Simulation summary

trigonal AgC2N3 in P3121 | HSE06+BSE | binding energy Eb of the lowest-energy direct exciton 0.700 eV | E_opt (first bright exciton) 3.871 eV | index of refraction at 589 nm (excitons included) 2.108
Cs2AsCl5 in #107, lattice parameters set to Fr2AsCl5 values | M06-SX | calculated direct gap Eg,dir 4.706 eV
TiIrCuGa in F-43m | PBEsol | bulk modulus K 197 GPa
W2IrRu in #139 | MACE-MPA-0 (machine-learned potential) | average volume per atom 15.1 Å³ per atom
Mg4CuGa in I422, +3% biaxial strain in the (100) plane, other dimensions held | r2SCAN | calculated electronic band gap 0.00 eV
LiAg4Br5 in #87 | r2SCAN+D3(BJ)-ATM | calculated electronic band gap 1.62 eV
Lu4SiGe3O14 in #166 | r2SCAN+D3(BJ) | average volume per atom 10.4 Å³ per atom
In4AlPN4 in #44 | HISS | me* 0.13 m_e
Ba3Se2Te in #164 | PBEsol | minimum optical phonon frequency ω_min at the Γ point (imaginary modes negative) 58.52 cm^-1 | average ε∞ 5.850 | n∞ (orientational average) 2.419
Y2Co2Te in #187 | r2SCAN+SOC | calculated electronic band gap 0.00 eV
Ga2AlB2P5 in #8 | LDA | E_f -0.31 eV per atom
Ta5Ni2 in #139, lattice parameters set to Ta5Pd2 values | r2SCAN (remark: without LO-TO splitting) | top zone-centre optical mode 188 cm^-1
Ca2BiBr in #166, +2% strain along the [0001] axis, no transverse cell relaxation | HSE06 (remark: without LO-TO splitting) | top zone-centre optical mode 198 cm^-1
Cs2PbBr4 in #12, (010) in-plane biaxial strain of +1% | PBEsol | minimum optical phonon frequency ω_min at the Γ point (imaginary modes negative) 36.47 cm^-1 | average ε∞ 3.715 | n∞ (orientational average) 1.927
BaCu4Sb2 in #65 | HSE06 | calculated electronic band gap 0.00 eV
InAl2N3 in #164, under 6 GPa | RS-DDH | calculated electronic band gap 4.10 eV